| formula | space group | method | DOS(E_F) [per eV per atom] |
|---|---|---|---|
| rhombohedral C2TeZr4 | R-3m | r²SCAN | 0.35 |